Within HSE03, a neutral oxygen vacancy defect (VO) (3-fold site) in ferroelectric orthorhombic HfO2 (cell size N_atoms = 24) is found to have a theoretical largest Eg near the Fermi energy of 3.270 eV and a theoretical ε(lowest unoccupied) − ε(highest occupied) of 1.933 eV. In the lab, undoped HfO2 (phase not stated) shows a band gap of 5.65 eV (300 K).
Substitutional boron (BC) in bct C (No. 139) (1 out of 32) was studied in PBE+D3, where its theoretical largest Eg near the Fermi energy equals 2.205 eV and its theoretical ε(lowest unoccupied) − ε(highest occupied) equals 0.000 eV. In the lab, undoped C (phase not stated) shows a band gap of 5.5 eV (293 K, insulating carbon).
A neutral nitrogen vacancy defect (VN) (next to 3 Al, 2 Sc and 1 Y) in YScAlN3 (No. 1) (cell size N_atoms = 24) was studied in revTPSS, where its theoretical largest Eg near the Fermi energy equals 0.446 eV and its theoretical ε(lowest unoccupied) − ε(highest occupied) equals 0.000 eV.
A neutral S vacancy (site 1 of 4) in SiGe3S8 (C2) (24-atom cell) was studied in r²SCAN+rVV10, where its theoretical largest Eg near the Fermi energy equals 1.292 eV and its theoretical ε(lowest unoccupied) − ε(highest occupied) equals 1.292 eV.